Simulation summary

formula  space group  case  method  average DOS within approximately ±0.2 eV of the Fermi level [states/eV per atom]
Ti3CN2  P-3m1  (10-10) slab, 5.2 Å slab  PBE  0.521